ZnNiAs in No. 216, Mg_{Zn}, 1 in every 8 substituted by r²SCAN+rVV10 → density of states within about 0.4 eV of the Fermi level 0.425 states/eV per atom